Simulation summary

r²SCAN run on InGa5Al2P2As6 (Fmm2), -1.5% biaxial strain in the (001) plane finished: hole mass (harmonic mean over directions) = 0.185 m_e, energy relative to the unstrained cell = 4.141 meV/atom, mean in-plane stress, positive in tension = -1.920 GPa
r²SCAN run on V2Hf2O7 (C2/m, No. 12) (remark: doubtful) finished: hole mass (harmonic mean over directions) = 3.958 m_e
LDA run on Pd2SiS6 (C2/m, No. 12) finished: hole mass (harmonic mean over directions) = 1.099 m_e
GGA-PBEsol run on monoclinic Ba2BiTaO6, -3% biaxial strain in the (010) plane finished: hole mass (harmonic mean over directions) = 0.400 m_e, mean in-plane stress, positive in tension = -8.342 GPa
r2SCAN+rVV10 run on GeCl2F3I (Cmce) finished: hole mass (harmonic mean over directions) = 1.379 m_e
r²SCAN run on K6AsBi (P-6m2) (remark: doubtful) finished: hole mass (harmonic mean over directions) = 1.277 m_e
GGA-PBEsol run on 4H-ZnS (P63mc) finished: hole mass (harmonic mean over directions) = 0.391 m_e; vs lab value: ZnS (phase not stated): hole mass 0.58 m_e
GGA-PBEsol run on CsSn2Br5 (I4/mcm), +3% uniaxial strain along [110], other dimensions held (remark: doubtful) finished: hole mass (harmonic mean over directions) = 1.766 m_e
HLE16 run on Bi6O8Se (R-3), on the lattice of Bi6O8S finished: hole mass (harmonic mean over directions) = 1.719 m_e
HSE06 run on Ba2CaMoO6 (C2/m, No. 12) (remark: doubtful: two programs disagree under PBEsol) finished: hole mass (harmonic mean over directions) = 3.794 m_e
HLE17 run on Rb3TcO4 (I-42m, No. 121), -2% uniaxial strain along [100] (remark: doubtful) finished: hole mass (harmonic mean over directions) = 9.138 m_e
HSE06 run on AgBC4PN3 (R3m, No. 160), +2.4% uniaxial strain along [11-20], other dimensions held (remark: doubtful) finished: hole mass (harmonic mean over directions) = 2.796 m_e
GGA-PBEsol run on ScAgSe2 (R-3m) finished: hole mass (harmonic mean over directions) = 0.236 m_e
TM run on ScZrNO2 (I212121) finished: hole mass (harmonic mean over directions) = 1.004 m_e
rVV10 run on β-acetonitrile (C2H3N) (Cmc21, No. 36), at 1 GPa finished: hole mass (harmonic mean over directions) = 1.583 m_e
GGA-PBEsol run on SrPb2SnTe4 (P4/mmm, No. 123), +0.75% shear strain between [110] and [001] finished: hole mass (harmonic mean over directions) = 0.136 m_e, energy relative to the unstrained cell = 0.074 meV/atom, shear stress = 0.089 GPa